formula & theory & remark & energy barrier for migration along [$\bar{1}$30] of the pair formed by Mn on a Cu site and a Cu vacancy [eV] & migration energy of the Mn interstitial or interstitialcy along [310] [eV] & migration energy of the Mn interstitial or interstitialcy along [$\bar{1}$30] [eV] \\
\hline
Mn diffusion along the Σ5 (001) twist GB in fcc Cu & r²SCAN & this method missed its lab check; may depend on the cell's width & 0.49 & 0.71 & 0.72 \\